Computed values

According to r²SCAN, Al solute at the Σ3 (112)[1-10] STGB in fcc Rh (one solute per 0.71 nm² of boundary area) (remark: this method missed its lab check) has a segregation energy at the most stable site, relative to a substitutional site in bulk Rh (negative = favorable segregation) of -0.09 eV.